Calculated properties

Within PBE, TaWCrC [P-6m2] (remark: doubtful: it includes the strain energy of another functional's geometry) is found to have an energy relative to the P-3m1 order with 0% unlike pairs of -1.244 meV/atom.
Within LDA, AlCNbTi [P-3m1] (P-3m1 ordering, 17% unlike pairs) (remark: doubtful: it includes the strain energy of another functional's geometry) is found to have an energy relative to the P-3m1 order with 0% unlike pairs of -8.530 meV/atom.
Within r²SCAN, TiTaAlC [P63mc] (remark: doubtful) is found to have an energy relative to the P-3m1 order with 0% unlike pairs of -32.56 meV/atom.
Within PBE, AlCHfNb [P-6m2] (remark: doubtful) is found to have an energy relative to the P-3m1 order with 0% unlike pairs of -18.34 meV/atom.